Simulation summary

compound, method, remark, segregation energy from its most stable site in bulk Ru (negative if bound) [eV]
Rh diffusion along the symmetric tilt grain boundary of hcp Ru with boundary plane (101̄1) and tilt axis [12̄10], r2SCAN, this method missed its lab check, -0.03